Calculated properties

compound; system; functional; remark; result
amorphous GaZnO_x (Ga/Zn = 2/1); "O atom (bonded to 3 Ga; 3.87 Å from the defect) at interstitial H (charge +1; as a hydroxyl; nearest metals Ga at 2.4 Å, Zn at 2.5 Å, Zn at 2.5 Å, Ga at 2.7 Å and Ga at 2.8 Å)"; HSE06 on r2SCAN geometries; "such values missed their lab check; a learned potential made the glass"; ¹⁷O quadrupolar coupling constant C_Q 4.43 MHz
amorphous In-Zn oxide (In:Zn = 1:3); O atom (bonded to 2 In and 2 Zn at 1.90 to 2.57 Å), defect-free, quenched sample 3; HSE06 on r2SCAN geometries; "such values missed their lab check; a learned potential made the glass"; ¹⁷O quadrupolar coupling constant C_Q 2.22 MHz
amorphous 5:1:3 indium-gallium-zinc oxide; O atom (bonded to 2 In and 1 Ga at 1.91 to 2.15 Å), quenched, defect-free, sample ID 3; r2SCAN with semicore states; "such values missed their lab check; a learned potential made the glass"; ¹⁷O quadrupolar coupling constant C_Q 5.33 MHz
amorphous InGaZnO4 of low density (5.53 g/cm³); "O atom (bonded to 3 In; 3.27 Å from the defect) at interstitial H (charge -1; as H on metal; nearest metals Zn at 1.6 Å, Ga at 2.0 Å, Zn at 3.0 Å, Zn at 3.1 Å and In at 3.2 Å)"; r2SCAN; "such values missed their lab check; a learned potential made the glass; usually not the lowest form at this charge"; "¹⁷O quadrupolar coupling constant C_Q 3.83 MHz; electric field gradient asymmetry parameter 0.41"